{"compound": "In₂GaAl₄P₇", "space_group": "Imm2", "system": "neutral gallium on the phosphorus site (GaP) (next to 4 Al), 28-atom cell, from the pure elements", "method": "PET-OMat-S (machine-learned potential)", "formation energy [eV]": 3.26}
{"compound": "Ge₅Si₇", "space_group": "P-4m2", "system": "neutral native germanium interstitial (Geᵢ), 48-atom cell", "method": "mTASK", "theoretical widest gap near the Fermi level [eV]": 0.807, "theoretical gap between filled and empty levels [eV]": 0.000}
{"compound": "In3Ga3STe5", "space_group": "Cm", "method": "HSE06+D3(BJ)", "electron effective mass [electron masses]": 0.35}
{"compound": "WMoS₃Se", "space_group": "P2/m", "system": "atomically thin sheet, 2 layers", "method": "rev-vdW-DF2", "electron affinity [eV]": 4.51}
{"compound": "HfRh₆Ge₃P", "space_group": "P-6m2", "system": "gallium atom occupying a germanium lattice site (GaGe), 1 in 9", "method": "TM", "density of states within about 0.4 eV of the Fermi level [states/eV per atom]": 0.462}
{"compound": "Cu₂CdSnSe₂Te₂", "space_group": "Fmm2", "system": "zinc atom occupying a copper lattice site (ZnCu), 1 in 8", "method": "optB88-vdW", "density of states within about 0.4 eV of the Fermi level [states/eV per atom]": 0.214}
{"compound": "CoCl₃", "space_group": "R-3", "method": "LDA", "remark": "doubtful", "hole mass (harmonic mean over directions) [m_e]": 3.136}
{"compound": "Ba₈Sr₄O₁₁N", "space_group": "C2", "method": "GGA-PBEsol", "largest spin moment on one atom [μB]": 0.775}
{"compound": "Sr₂CN₂F₂(11-20)", "space_group": "P-3m1", "system": "10.0 Å film", "method": "HSE06", "electron affinity [eV]": 0.92}
{"compound": "Cd2Si2AsP3", "space_group": "C2", "method": "r2SCAN+D4", "remark": "doubtful: it includes the strain energy of another functional's geometry", "formation energy [eV per atom]": -0.25}
{"compound": "SrZrO₃(110)", "space_group": "C2/c", "system": "11.1 Å film", "method": "optB88-vdW", "remark": "doubtful: it includes the strain energy of another functional's geometry", "surface energy [J/m²]": 1.84}
{"compound": "V₃CrAl₅", "space_group": "Imm2", "method": "GGA-PBEsol", "theoretical band gap [eV]": 0.00}
{"compound": "Ti₃In₂Se₆(010)", "space_group": "C2/m", "system": "5.3 Å film", "method": "HSE06", "theoretical band gap [eV]": 0.86}
{"compound": "SrInBF₆", "space_group": "P1", "system": "atomically thin sheet, 2 layers", "method": "HSE06", "remark": "doubtful", "ionization energy [eV]": 7.69}
{"compound": "BaLa₂Co(10-10)", "space_group": "P-3m1", "system": "10.5 Å film", "method": "r²SCAN", "surface energy [J/m²]": 0.53}
{"compound": "ScAgSn", "space_group": "P-6m2", "method": "r²SCAN", "density of states within about 0.2 eV of the Fermi level [states/eV per atom]": 0.507, "mean Fermi velocity [10⁵ m/s]": 4.931}
{"compound": "Y₄O", "space_group": "Pm-3m", "system": "nitrogen atom occupying an oxygen lattice site (NO), 1 in 8", "method": "r²SCAN", "lattice constant a [Å]": 4.969, "mean distance from the doped site to its 6 nearest neighbours [Å]": 2.461, "change in volume per atom [%]": 0.163}
{"compound": "MgYPd₄Sn₂(11-20)", "space_group": "R-3m", "system": "11.5 Å film", "method": "SG4", "remark": "doubtful: it includes the strain energy of another functional's geometry", "surface energy [J/m²]": 1.15}
{"compound": "Ba₅Au₂O₈", "space_group": "I4/mmm", "system": "neutral native oxygen interstitial (Oᵢ), 30-atom cell", "method": "r²SCAN", "largest shift of a host atom [Å]": 0.082}
{"compound": "AuCu₇Sn₈", "space_group": "P2/m", "system": "arsenic atom occupying a tin lattice site (AsSn) (site 3 of 3), 1 in 16", "method": "HSE06", "substitution energy [eV]": 0.30}
{"compound": "BaPb₂I₆", "space_group": "R-3m", "system": "neutral iodine on the lead site (IPb), 36-atom cell", "method": "rVV10", "mean outward shift of the defect site's first shell of neighbours [Å]": 0.096, "largest shift of a host atom [Å]": 0.570}
{"compound": "BaSr2Fe2O6", "space_group": "I4/mmm", "system": "(101) surface, 3.8 Å film", "method": "r²SCAN", "remark": "not the ground state", "ionization energy [eV]": 4.37}
{"compound": "Sn₅CdSe₆", "space_group": "C2/m", "method": "GGA-PBEsol", "formation energy [eV per atom]": -0.44}
{"compound": "YAgSn₂S₄", "space_group": "P2/m", "method": "GGA-PBEsol", "remark": "doubtful", "hole mass (harmonic mean over directions) [m_e]": 0.253}
{"compound": "Cd4SSeTe2", "space_group": "Pmm2", "system": "neutral Se-on-Te antisite, 32-atom cell, from the pure elements", "method": "r2SCAN+D3(BJ)", "remark": "doubtful: it includes the strain energy of another functional's geometry", "formation energy [eV]": -0.49}
{"compound": "Cr₃Si₄", "space_group": "I4/mmm", "method": "PET-OMat-S (machine-learned potential)", "volume [Å³ per atom]": 11.9}
{"compound": "In₂O₃(11-20)", "space_group": "R-3", "system": "8.3 Å film", "method": "r2SCAN+D3(BJ)-ATM", "surface energy [J/m²]": 1.45}
{"compound": "Al₂BP₂As", "space_group": "I-4m2", "method": "GGA-PBEsol", "formation energy [eV per atom]": -0.23}
{"compound": "Ti₄NbCo₅(101)", "space_group": "P4/mmm", "system": "11.4 Å film", "method": "PET-OMat-S (machine-learned potential)", "surface energy [J/m²]": 2.21}
{"compound": "Ir₂Rh", "space_group": "I4₁/amd", "method": "HSE06", "density of states within about 0.4 eV of the Fermi level [states/eV per atom]": 0.803}
{"compound": "T-YNbO₄", "lab value": "density = 5.7 g/cm³ (fergusonite, tetragonal, natural mineral), a = 5.16, c = 10.91 Å (scheelite)", "method": "r²SCAN", "density [g/cm³]": 5.502, "mean distance to the nearest neighbour [Å]": 1.952, "lattice constant a [Å]": 5.199, "lattice constant c [Å]": 10.98, "mean distance from Y to its 8 nearest neighbours [Å]": 2.357}
{"compound": "SrRh₂As₂", "space_group": "P2₁/c", "system": "lanthanum atom occupying a strontium lattice site (LaSr), 1 in 8", "method": "r²SCAN", "lattice constant a [Å]": 4.225, "lattice constant b [Å]": 11.32, "lattice constant c [Å]": 8.436, "mean distance from the doped site to its 17 nearest neighbours [Å]": 3.482, "change in volume per atom [%]": -0.644}